Relaxed structures from a DFT study of these cases, among others:
- the reaction H(surface) + HBr(g) → Br(surface) + H2(g) on Ge(110), with one H on each top Ge atom, after replacing 0.7 H per nm² by Br
- the reaction H(surface) + 1/2 Br2(g) → Br(surface) + 1/2 H2(g) on Ge(110), with one H on each top Ge atom, after replacing 0.7 H per nm² by Br
- the removal of one surface atom as GeBr(g) on Ge(110), with one H on each top Ge atom, after replacing 0.7 H per nm² by Br
- the removal of one surface atom as GeH(g) on Ge(110), with one H on each top Ge atom
- the reaction H(surface) + HBr(g) → Br(surface) + H2(g) on Ge(110), with one H on each top Ge atom, after replacing 2.2 H per nm² by Br
- the reaction H(surface) + 1/2 Br2(g) → Br(surface) + 1/2 H2(g) on Ge(110), with one H on each top Ge atom, after replacing 2.2 H per nm² by Br
- the removal of one surface atom as GeBr(g) on Ge(110), with one H on each top Ge atom, after replacing 2.2 H per nm² by Br
- the removal of one surface atom as GeBr2(g) on Ge(110), with one H on each top Ge atom, after replacing 2.2 H per nm² by Br

They can include metastable forms and reference structures, such as a clean host or a free molecule. Learned potentials proposed many of the starting structures, and made any amorphous part.

The surface at one coverage (BrGe60H23), relaxed in r2SCAN+rVV10 with the first 24 atoms held:
84
Lattice="11.9997 0 0 0 11.3135 0 0 0 30" pbc="T T F"
H 2 0.518 2
H 6 0.518 2
H 10 0.518 2
H 0 3.724 2
H 4 3.724 2
H 8 3.724 2
H 2 6.175 2
H 6 6.175 2
H 10 6.175 2
H 0 9.381 2
H 4 9.381 2
H 8 9.381 2
Ge 2 1.414 3.253
Ge 6 1.414 3.253
Ge 10 1.414 3.253
Ge 0 2.828 3.253
Ge 4 2.828 3.253
Ge 8 2.828 3.253
Ge 2 7.071 3.253
Ge 6 7.071 3.253
Ge 10 7.071 3.253
Ge 0 8.485 3.253
Ge 4 8.485 3.253
Ge 8 8.485 3.253
Ge 6 0 5.233
Ge 0 4.246 5.232
Ge 3.998 4.244 5.233
Ge 8.002 4.244 5.232
Ge 2 5.657 5.235
Ge 6 5.652 5.231
Ge 9.999 5.657 5.235
Ge 0 9.898 5.235
Ge 4 9.9 5.232
Ge 8 9.9 5.232
Ge 1.999 11.312 5.233
Ge 10.001 11.312 5.233
Ge 1.999 1.415 7.224
Ge 6 1.423 7.22
Ge 10 1.415 7.224
Ge 0 2.831 7.226
Ge 3.998 2.833 7.226
Ge 8.002 2.833 7.226
Ge 2.001 7.067 7.231
Ge 6 7.062 7.222
Ge 9.999 7.067 7.231
Ge 0 8.481 7.227
Ge 4.003 8.48 7.218
Ge 7.997 8.48 7.218
Ge 6 0.012 9.208
Ge 3.999 4.243 9.224
Ge 8 4.243 9.224
Ge 0 4.265 9.217
Ge 2.008 5.667 9.239
Ge 6 5.657 9.223
Ge 9.992 5.667 9.239
Ge 0 9.887 9.224
Ge 4.012 9.901 9.202
Ge 7.988 9.901 9.202
Ge 2.003 11.296 9.202
Ge 9.996 11.296 9.202
Ge 0 2.741 11.125
Ge 2.027 1.399 11.183
Ge 6 1.429 11.19
Ge 9.973 1.399 11.183
Ge 4.001 2.815 11.196
Ge 7.998 2.815 11.196
Ge 2.014 7.104 11.208
Ge 6 7.101 11.186
Ge 9.985 7.104 11.208
Ge 0 8.466 11.206
Ge 4.006 8.49 11.178
Ge 7.994 8.49 11.178
H 1.992 0.523 12.447
H 5.999 0.529 12.44
H 10.007 0.523 12.447
H 6 6.213 12.445
H 0 9.376 12.448
H 4.019 9.393 12.426
H 7.981 9.393 12.426
H 3.988 3.699 12.456
H 8.011 3.699 12.456
H 2.06 6.227 12.466
H 9.939 6.227 12.466
Br -0.001 4.006 13.119

The surface at one coverage (Br3Ge60H21), relaxed in r2SCAN+rVV10 with the first 24 atoms held:
84
Lattice="11.9997 0 0 0 11.3135 0 0 0 30" pbc="T T F"
H 2 0.518 2
H 6 0.518 2
H 10 0.518 2
H 0 3.724 2
H 4 3.724 2
H 8 3.724 2
H 2 6.175 2
H 6 6.175 2
H 10 6.175 2
H 0 9.381 2
H 4 9.381 2
H 8 9.381 2
Ge 2 1.414 3.253
Ge 6 1.414 3.253
Ge 10 1.414 3.253
Ge 0 2.828 3.253
Ge 4 2.828 3.253
Ge 8 2.828 3.253
Ge 2 7.071 3.253
Ge 6 7.071 3.253
Ge 10 7.071 3.253
Ge 0 8.485 3.253
Ge 4 8.485 3.253
Ge 8 8.485 3.253
Ge 2.001 0 5.234
Ge 5.999 0 5.234
Ge 0.002 4.242 5.234
Ge 4 4.248 5.231
Ge 7.998 4.242 5.234
Ge 1.999 5.657 5.234
Ge 6.001 5.657 5.234
Ge 10 5.651 5.23
Ge 0.001 9.901 5.231
Ge 4 9.9 5.235
Ge 7.999 9.901 5.231
Ge 10 11.311 5.233
Ge 2.003 1.417 7.224
Ge 5.996 1.417 7.224
Ge 10 1.419 7.219
Ge -0.001 2.83 7.227
Ge 4 2.835 7.224
Ge 8 2.83 7.227
Ge 1.998 7.065 7.232
Ge 6.002 7.065 7.232
Ge 10 7.07 7.218
Ge 4 8.476 7.225
Ge 8.001 8.483 7.219
Ge 11.998 8.483 7.219
Ge 10 0.026 9.221
Ge 4 4.248 9.228
Ge 8.004 4.235 9.228
Ge 11.995 4.235 9.228
Ge 1.989 5.649 9.229
Ge 6.011 5.649 9.229
Ge 9.999 5.651 9.213
Ge 4 9.894 9.22
Ge 8.007 9.918 9.193
Ge 11.992 9.918 9.193
Ge 2.001 11.306 9.209
Ge 5.998 11.306 9.209
Ge 4 2.724 11.142
Ge 10 7.173 11.127
Ge 1.963 1.397 11.192
Ge 6.037 1.398 11.192
Ge 9.999 1.447 11.206
Ge 0.005 2.82 11.205
Ge 7.994 2.821 11.205
Ge 1.959 7.068 11.211
Ge 6.041 7.068 11.211
Ge 4 8.389 11.153
Ge 0.02 8.523 11.181
Ge 7.979 8.523 11.181
H 9.999 0.535 12.445
H 8.012 9.402 12.441
H 11.988 9.402 12.441
H 1.959 0.524 12.452
H 6.04 0.525 12.452
H 0.054 3.7 12.459
H 7.946 3.7 12.459
H 1.928 6.213 12.481
H 6.071 6.213 12.481
Br 3.999 4.021 13.109
Br 9.999 5.905 13.112
Br 4 9.672 13.129

The surface at one coverage (Br6Ge60H18), relaxed in r2SCAN+rVV10 with the first 24 atoms held:
84
Lattice="11.9997 0 0 0 11.3135 0 0 0 30" pbc="T T F"
H 2 0.518 2
H 6 0.518 2
H 10 0.518 2
H 0 3.724 2
H 4 3.724 2
H 8 3.724 2
H 2 6.175 2
H 6 6.175 2
H 10 6.175 2
H 0 9.381 2
H 4 9.381 2
H 8 9.381 2
Ge 2 1.414 3.253
Ge 6 1.414 3.253
Ge 10 1.414 3.253
Ge 0 2.828 3.253
Ge 4 2.828 3.253
Ge 8 2.828 3.253
Ge 2 7.071 3.253
Ge 6 7.071 3.253
Ge 10 7.071 3.253
Ge 0 8.485 3.253
Ge 4 8.485 3.253
Ge 8 8.485 3.253
Ge 0 4.247 5.228
Ge 4 4.247 5.228
Ge 8 4.247 5.228
Ge 2 5.655 5.232
Ge 6 5.655 5.232
Ge 10 5.656 5.232
Ge 0 9.904 5.228
Ge 4 9.904 5.228
Ge 8 9.904 5.228
Ge 2 11.312 5.232
Ge 6 11.312 5.232
Ge 10 11.312 5.232
Ge 2.001 1.414 7.221
Ge 6.001 1.414 7.221
Ge 10.001 1.414 7.221
Ge 0.001 2.823 7.209
Ge 4.001 2.823 7.209
Ge 8.001 2.823 7.209
Ge 2.001 7.07 7.221
Ge 6.001 7.071 7.221
Ge 10.001 7.071 7.221
Ge 0.001 8.48 7.209
Ge 4.001 8.48 7.209
Ge 8.001 8.48 7.209
Ge 2.001 0.003 9.215
Ge 6.001 0.003 9.215
Ge 10.001 0.003 9.215
Ge 0.001 4.259 9.186
Ge 4.001 4.259 9.186
Ge 8.001 4.259 9.187
Ge 2.001 5.66 9.215
Ge 6.001 5.66 9.215
Ge 10.001 5.66 9.215
Ge 0.001 9.916 9.187
Ge 4.001 9.916 9.186
Ge 8.001 9.916 9.187
Ge 0.002 2.785 11.119
Ge 4.002 2.785 11.119
Ge 8.001 2.785 11.119
Ge 0.002 8.442 11.119
Ge 4.001 8.442 11.119
Ge 8.001 8.442 11.119
Ge 2.001 1.42 11.197
Ge 6.001 1.42 11.197
Ge 10.001 1.42 11.197
Ge 2.001 7.077 11.197
Ge 6.001 7.077 11.197
Ge 10.001 7.077 11.197
H 2.001 0.595 12.48
H 6.001 0.595 12.48
H 10.001 0.595 12.48
H 2.001 6.251 12.48
H 6.001 6.251 12.48
H 10.001 6.251 12.48
Br 0.001 4.07 13.074
Br 4 4.07 13.074
Br 8.001 4.07 13.075
Br 0.001 9.727 13.075
Br 4 9.727 13.074
Br 8.001 9.727 13.075

The surface at one coverage (Br9Ge60H15), relaxed in r2SCAN+rVV10 with the first 24 atoms held:
84
Lattice="11.9997 0 0 0 11.3135 0 0 0 30" pbc="T T F"
H 2 0.518 2
H 6 0.518 2
H 10 0.518 2
H 0 3.724 2
H 4 3.724 2
H 8 3.724 2
H 2 6.175 2
H 6 6.175 2
H 10 6.175 2
H 0 9.381 2
H 4 9.381 2
H 8 9.381 2
Ge 2 1.414 3.253
Ge 6 1.414 3.253
Ge 10 1.414 3.253
Ge 0 2.828 3.253
Ge 4 2.828 3.253
Ge 8 2.828 3.253
Ge 2 7.071 3.253
Ge 6 7.071 3.253
Ge 10 7.071 3.253
Ge 0 8.485 3.253
Ge 4 8.485 3.253
Ge 8 8.485 3.253
Ge 2 -0.001 5.244
Ge 6 -0.001 5.244
Ge 0 4.238 5.23
Ge 4 4.238 5.23
Ge 8 4.238 5.23
Ge 2 5.657 5.231
Ge 6 5.657 5.231
Ge 10 5.657 5.231
Ge 0 9.91 5.231
Ge 4 9.91 5.231
Ge 8 9.91 5.231
Ge 10 11.312 5.244
Ge 0 2.79 7.195
Ge 4 2.789 7.195
Ge 8 2.79 7.195
Ge 2 7.113 7.197
Ge 6 7.113 7.197
Ge 10 7.113 7.197
Ge 0 8.52 7.24
Ge 4 8.52 7.24
Ge 8 8.52 7.24
Ge 2 1.381 7.269
Ge 6 1.381 7.269
Ge 10 1.381 7.269
Ge 0 4.25 9.121
Ge 4 4.25 9.121
Ge 8 4.25 9.121
Ge 2 5.624 9.112
Ge 6 5.624 9.112
Ge 10 5.624 9.112
Ge 2 -0.001 9.332
Ge 6 -0.001 9.332
Ge 10 -0.001 9.332
Ge 0 9.906 9.279
Ge 4 9.906 9.279
Ge 8 9.906 9.279
Ge 0 2.937 11.137
Ge 4 2.937 11.137
Ge 8 2.937 11.137
Ge 2 6.988 11.114
Ge 6 6.988 11.114
Ge 10 6.988 11.114
Ge 2.001 1.599 11.207
Ge 6 1.599 11.207
Ge 10 1.599 11.207
Ge 0 8.35 11.176
Ge 4 8.35 11.176
Ge 8 8.35 11.176
H 0 3.81 12.383
H 4 3.81 12.382
H 8 3.81 12.383
Br 2 5.764 13.09
Br 6 5.764 13.09
Br 10 5.765 13.09
Br 0.001 9.295 13.27
Br 4.001 9.294 13.271
Br 8.001 9.294 13.271
Br 2.001 0.951 13.438
Br 6 0.951 13.438
Br 10 0.951 13.438

The surface at one coverage (Br12Ge60H12), relaxed in r2SCAN+rVV10 with the first 24 atoms held:
84
Lattice="11.9997 0 0 0 11.3135 0 0 0 30" pbc="T T F"
H 2 0.518 2
H 6 0.518 2
H 10 0.518 2
H 0 3.724 2
H 4 3.724 2
H 8 3.724 2
H 2 6.175 2
H 6 6.175 2
H 10 6.175 2
H 0 9.381 2
H 4 9.381 2
H 8 9.381 2
Ge 2 1.414 3.253
Ge 6 1.414 3.253
Ge 10 1.414 3.253
Ge 0 2.828 3.253
Ge 4 2.828 3.253
Ge 8 2.828 3.253
Ge 2 7.071 3.253
Ge 6 7.071 3.253
Ge 10 7.071 3.253
Ge 0 8.485 3.253
Ge 4 8.485 3.253
Ge 8 8.485 3.253
Ge 0 4.25 5.23
Ge 4 4.25 5.23
Ge 8 4.25 5.23
Ge 2 5.664 5.214
Ge 6 5.664 5.214
Ge 10 5.664 5.214
Ge 2 11.286 5.208
Ge 6 11.286 5.208
Ge 10 11.286 5.208
Ge 0 9.882 5.286
Ge 4 9.882 5.286
Ge 8 9.882 5.286
Ge 2 1.384 7.17
Ge 6 1.384 7.17
Ge 10 1.384 7.17
Ge 0 2.786 7.185
Ge 4 2.786 7.185
Ge 8 2.786 7.185
Ge 2 7.113 7.175
Ge 6 7.113 7.175
Ge 10 7.113 7.175
Ge 0 8.509 7.366
Ge 4 8.509 7.366
Ge 8 8.509 7.366
Ge 2 5.569 9.019
Ge 6 5.569 9.019
Ge 10 5.569 9.019
Ge 2 0.04 9.191
Ge 6 0.04 9.191
Ge 10 0.04 9.191
Ge 0 4.21 9.162
Ge 4 4.21 9.162
Ge 8 4.21 9.162
Ge 0 9.925 9.442
Ge 4 9.925 9.442
Ge 8 9.925 9.442
Br 2 6.917 10.91
Br 5.999 6.917 10.91
Br 9.999 6.917 10.91
Ge 2 1.512 11.154
Ge 6 1.512 11.154
Ge 10 1.512 11.154
Ge 0 2.869 11.187
Ge 4 2.869 11.187
Ge 8 2.869 11.187
Ge 3.998 9.716 12.013
Ge 7.998 9.716 12.013
Ge 11.998 9.716 12.013
Ge 1.998 10.957 12.668
Ge 5.998 10.957 12.668
Ge 9.998 10.957 12.668
Br 0 4.164 13.1
Br 4 4.164 13.1
Br 8 4.164 13.1
Br 0 7.954 13.529
Br 4 7.954 13.529
Br 8 7.954 13.529
Br 2.001 0.124 14.913
Br 6.001 0.124 14.913
Br 10.001 0.124 14.913
